First-principles data

When NiB4 (R-3m, #166) is calculated with PET-OMat-S (machine-learned potential), the formation energy is 0.01 eV/atom.